Calculated properties

SnZrF6 (Fm-3m)
functional: r2SCAN
calculated electronic band gap: 4.64 eV